Calculated properties

According to harmonic transition-state theory on rev-vdW-DF2, the surface reaction SiHCl2_ads → SiCl2_ads + H_ads on C54-type TiSi2(131) terminated by both Si and Ti atoms (axis convention a < b < c) (remark: this method missed its lab check on barriers; the barrier may be too low, as DFT didn't follow the whole path) has a log10 of the forward rate constant in s⁻¹ (200 °C) of 6.6, a log10 of the forward rate constant in s⁻¹ (300 °C) of 7.8, a log10 of the forward rate constant in s⁻¹ (400 °C) of 8.6 and a log10 of the backward rate constant in s⁻¹ (300 °C, per site at unit coverages) of 4.8. At the DFT-r2SCAN level, the Ga–H complex (Ga(Al)–H(i)) in wurtzite aluminium nitride (in the q = -1 charge state) shows a Bader charge of N (mean over 2 atoms 1.7 Å from the defect's centre) of -2.19 e, a Bader charge of Al (mean over 2 atoms 2.1 Å from the defect's centre) of 2.42 e, a Bader charge of N (one atom 2.4 Å from the defect's centre) of -2.40 e, a Bader charge of Al (mean over 2 atoms 2.6 Å from the defect's centre) of 2.41 e, a Bader charge of N (one atom 2.8 Å from the defect's centre, the lower in value of 2 sorts there) of -2.40 e and a Bader charge of N (one atom 2.8 Å from the defect's centre, the higher in value of 2 sorts there) of -2.22 e.